According to r2SCAN, Y2TaPd9 (No. 123) (remark: metallic, and in good metals electrons carry most of the heat) has a bulk/shear modulus ratio of 2.08, a longitudinal wave velocity of 4.86 km/s, a transverse acoustic velocity of 2.63 km/s, a mean sound speed of 2.94 km/s, a Debye characteristic temperature of 344 K and a κ_min of 0.87 W/mK.
According to r2SCAN, MgZr5N6 (C2/m) has an electronic DOS at the Fermi energy of 0.26 per eV per atom.
According to r2SCAN, Zr6As2O (No. 12) has an optical absorption per unit volume of a small spherical particle in water between 400 and 700 nm of 15 μm²/μm³ and an optical absorption per unit volume of a small spherical particle in water between 700 and 1350 nm of 5.1 μm²/μm³.
At the r²SCAN+rVV10 level, KBaLaBr6 (No. 163) shows a centre of gravity of the occupied La 4f states with respect to the top of the valence band of -0.63 eV, an electron occupation of the 4p subshell per bromine atom of 5.6 and a centre of gravity of the occupied Br 4p states with respect to the top of the valence band of -0.90 eV.
At the r²SCAN+rVV10 level, Cu2FeGeTe4 (No. 121) shows an electron occupation of the 3d subshell per copper atom of 9.8, a centre of gravity of the occupied Cu 3d states with respect to the top of the valence band of -2.56 eV, an electron occupation of the 3d subshell per iron atom of 6.5, a centre of gravity of the occupied Fe 3d states with respect to the top of the valence band of -3.19 eV, an electron occupation of the 4s subshell per germanium atom of 1.5 and a centre of gravity of the occupied Ge 4s states with respect to the top of the valence band of -9.44 eV.
At the r²SCAN + SOC level, Cs6ZnF8 (No. 148) shows a SOC-induced valence-band spin splitting of 0.00 meV, a coefficient α of the SOC-induced valence-band spin splitting of 0.00 eV Å, a conduction-band spin splitting Δc of 0.00 meV and a CB spin-splitting coefficient α of 0.00 eV Å.
According to r²SCAN+rVV10, Ba3Nb2O7 (No. 65) has a bare Drude plasma energy of 3.29 eV, a lowest bare plasma energy over all polarisations of 0.37 eV, a position of the lowest plasmon resonance of 2.17 eV, a width of the transparent window on the high-energy side of the plasmon of 2.03 eV, a localized surface plasmon resonance quality factor −ε1/ε2 at 633 nm of 0.45 and an αs (opaque sample) of 55 %.
At the r2SCAN level, Zr2CrNiIr2Al2 (No. 115) shows a saturation magnetisation μ_0M_s of 0.19 T and a spin polarisation at the Fermi level of 68 %.